Computed values

We ran HSE06 on Ba on Zr's site in monoclinic ZrO2 (space group P21/c) (net spin 1 μB at charge -1 and 0 μB at charge -2) (remark: one charge is never the lowest (negative U); the host also self-traps holes; such energies were too low in their lab check) and found that its vertical emission energy for recombination of a valence band hole with the defect in charge state -2 is 0.25 eV and its vertical optical transition energy for hole ionization at q = -1 is 3.10 eV.

When the (7 7 -1) facet of Ir (space group Fm-3m, no. 225) (unreconstructed, vicinal to (110)) is calculated with LDA on rescaled PBEsol geometries (remark: not checked against measurements), the work function Φ is 5.33 eV.

When interstitial O atom in the vicinity of the a-HfO2/a-SiO2 interface (3.4 Å into the amorphous HfO2 from interface 2, bonded to 2 O at charge +2, bonded to 4 Hf at charge -2) is calculated with r²SCAN (remark: one site in one model; shallow levels aren't counted; includes a wider rearrangement of the stack; the defect moves or rebonds away from this site), the thermodynamically stable charge state with E_F at the valence band maximum of amorphous HfO2 is 0.00 e and the stable charge state at the CBM of amorphous HfO2 is -2 e.

When the second transition state in the aqueous cleavage of the In-O bond of In(OH)2(H2O)-OSi(OH)3 (a cluster model of a silicate of In) by HF with H3O⁺ (3 further explicit waters, etchant at 1 mol/L, its parts already together, a path on which the metal first binds the new group; at this point: 2 H transfers) is calculated with ωB97M-V/SMD//B3LYP-D4, the Wiberg bond order (WBO) of the indium–oxygen bond to the leaving group is 0.35, the q_IAO(central In) is 1.63 e and the intrinsic atomic orbital (IAO) charge of the departing oxygen is -0.98 e.